At the r²SCAN level, AuB [P4/nmm, No. 129] shows a D_calc of 13.90 g/cc, a mean nearest-neighbour distance of 2.217 Å, a lattice parameter a of 3.088 Å, a c lattice constant of 5.206 Å and an average of the 4 shortest interatomic distances from the Au site of 2.251 Å.
At the rVV10 level, Al2Cl2I3Br [P1, No. 1] shows a mean atomic volume of 30.8 Å³/atom.
According to PET-MAD-S 1.6 (machine-learned potential), Y2PdCuAl4 [Amm2, No. 38] has a frequency of the lowest Γ-point optical mode (negative values denote imaginary frequencies) of 101.1 cm⁻¹.
At the r²SCAN level, Zn2CdHgS3Se [Amm2, No. 38] shows a mean atomic volume of 23.2 Å³/atom.
According to HSE, PbSnZn2Te4 [I-4] has a mean atomic volume of 36.8 Å³/atom.
At the rVV10 level, ZrW2S5Se [Cm, No. 8] shows a heat of formation of -0.93 eV per atom.
At the r²SCAN level, Cs2MoOF5 [I4mm, No. 107] shows a largest atomic spin magnetic moment of 0.534 μ_B.
At the r²SCAN level, GaAl5P5Sb [P3m1, No. 156] shows a mean atomic volume of 21.8 Å³/atom.
According to DFT-LDA, B7N4P3 [I-4m2, No. 119] (remark: doubtful: it includes the strain energy of another functional's geometry) has a heat of formation of -0.83 eV per atom.
According to HSE, Ni6InSb [P-6m2, No. 187] (lattice parameters set to Pd6InSb values) has a computed VBM–CBM gap of 0.00 eV.
At the HSE level, B19 MoIr [Pmma] (remark: without LO-TO splitting) shows an ω_max(Γ) of 226 cm⁻¹.
At the HSE level, Na2Ag3Br5 [C2/m] shows a computed lowest direct band-gap energy E_dir of 2.986 eV.